Simulation summary

| crystal | symmetry | theory | result |
|---|---|---|---|
| Cs2PaBr5Cl | I4mm | r²SCAN+rVV10 | average Bader charge of Cs 0.87 e; average Bader charge of Pa 2.32 e; average Bader charge of Br -0.67 e; average Bader charge of Cl -0.70 e |
| ordered K0.75Na0.25Si | P2_1/c | DFT (r2SCAN) | average Bader charge of K 0.76 e; average Bader charge of Na 0.80 e; average Bader charge of Si -0.77 e |